Q: What does r²SCAN give for an In atom (neighbours O at 2.10, 2.11, 2.11, 2.19 and 2.21 Å; nearest metal Ga at 3.12 Å; 5.01 Å from the defect) at an O vacancy (charge +1; the missing O was bonded to 3 In and 1 Ga; nearest metals In at 1.7 Å, Ga at 2.0 Å, In at 2.5 Å, In at 2.5 Å and Zn at 3.3 Å) in amorphous InGaZnO4 of low density (5.53 g/cm³) (remark: not checked against measurements; a learned potential made the glass; this method's Ga and In couplings were 30 to 70% too small in two measured radicals; the isotropic part lacks core polarization; this form is never the stable one in HSE06)?
A: The ¹¹⁵In hyperfine tensor average (A_xx + A_yy + A_zz)/3 is 146 MHz, the smallest-magnitude eigenvalue of the In-115 hyperfine matrix is 143 MHz, the principal ¹¹⁵In hyperfine coupling constant of intermediate magnitude is 143 MHz and the ¹¹⁵In HFCC (largest-magnitude principal component) is 152 MHz.